{"compound": "Cu2CoSe3", "space_group": "C2", "method": "r²SCAN+rVV10", "net magnetic moment [μB per atom]": 0.00}
{"compound": "Ni3 O5 V1", "space_group": "P-1, no. 2", "method": "r²SCAN+U", "remark": "the magnetic order is undecided", "net magnetic moment [μB per atom]": 0.22}
{"compound": "Ba2 Mo1 N2", "space_group": "P21212, no. 18", "method": "r2SCAN", "remark": "the magnetic order is undecided", "net magnetic moment [μB per atom]": 0.02}
{"compound": "full-Heusler Fe2TaAl", "space_group": "Fm-3m", "method": "r2SCAN", "net magnetic moment [μB per atom]": 0.00}
{"compound": "Ba3 Rh1 Se5", "space_group": "P-1, no. 2", "method": "r2SCAN", "net magnetic moment [μB per atom]": 0.00}
{"compound": "InWO4", "space_group": "Cmmm", "method": "r²SCAN+U", "remark": "the magnetic order is undecided", "net magnetic moment [μB per atom]": 0.17}
{"compound": "Bi1 O5 Y2", "space_group": "P21, no. 4", "method": "r²SCAN+rVV10", "net magnetic moment [μB per atom]": 0.00}
{"compound": "Al1 Mn3", "space_group": "I4/mmm, no. 139", "method": "r2SCAN", "net magnetic moment [μB per atom]": 0.51}
{"compound": "PbFe4O7", "space_group": "P21/m", "method": "HSE06", "net magnetic moment [μB per atom]": 0.00}
{"compound": "Li5 N1", "space_group": "C2/m, no. 12", "method": "r2SCAN", "net magnetic moment [μB per atom]": 0.00}
{"compound": "Ba1 Cr2 O6 Ru1", "space_group": "P312, no. 149", "method": "r²SCAN+U", "net magnetic moment [μB per atom]": 0.20}
{"compound": "Fe3 Li2 O5", "space_group": "Cmcm, no. 63", "method": "r²SCAN+U", "net magnetic moment [μB per atom]": 0.00}
{"compound": "Ga1 Mn2 Pd2 Zn1", "space_group": "P4/mmm, no. 123", "method": "r2SCAN", "net magnetic moment [μB per atom]": 0.00}
{"compound": "Ni11Sb", "space_group": "P-3m1", "method": "PBEsol", "net magnetic moment [μB per atom]": 0.38}
{"compound": "Pt4 Sb4 Th3", "space_group": "P-43m, no. 215", "method": "r2SCAN", "net magnetic moment [μB per atom]": 0.00}
{"compound": "Ag1 Ge1 Te2", "space_group": "C2/m, no. 12", "method": "r²SCAN+rVV10", "net magnetic moment [μB per atom]": 0.00}